- monoclinic Ag3Ga(PO4)2 [C2/m]: HSE06 calculated band gap 3.2 eV
- orthorhombic NiRuSi [Pnma]: HSE06 calculated band gap 0.0 eV
- trigonal YScAu2Ge2 [P3m1]: HSE06 calculated band gap 0.0 eV
- spinel MnCr2S4 [Fd-3m]: HSE06 calculated band gap 2.2 eV
- rhombohedral Na2Hf(OH)6 [R-3]: HSE06 calculated band gap 6.5 eV
- monoclinic Sc5Pd2Pt5 [C2/m]: r2SCAN calculated band gap 0.0 eV
- monoclinic C14H16BrNO4 [P21]: r2SCAN+rVV10 calculated band gap 2.7 eV
- LiSrAmTeO6 [Pc]: HSE06 calculated band gap 3.2 eV
- monoclinic CH3OSCl [P21/c]: HSE06 calculated band gap 3.3 eV
- hexagonal Y3Mg3IrCuGa [P-6]: r2SCAN calculated band gap 0.0 eV
- monoclinic MnH2S2 [C2/m]: r2SCAN+rVV10 calculated band gap 0.6 eV
- orthorhombic Hg2CdSeS2 [Cmc21]: GW (G₀W₀@HSE06) calculated band gap 1.1 eV